Ba2Hf3S8 (space group C2/m, #12); r2SCAN+rVV10; net moment 0.00 μB per atom
Sr2Pd3Sb3 (space group Immm, #71); r²SCAN; density 7.13 g/cm³; energy above competing phases 5 meV/atom; cohesive energy 3.82 eV/atom; states at Fermi level 0.28 per eV per atom